DFT results

crystal; space group; functional; enthalpy of formation [eV atom⁻¹]
C₁₈H₈Cl₄O₂; C2/c; r2SCAN+rVV10; -0.08
PtSc₆Se₂; P6̄2m; r²SCAN; -1.07
Al₆AuPd₅; Cmmm; r²SCAN; -0.80
PaCaLi₂Se₄; I4̄m2; r²SCAN; -1.73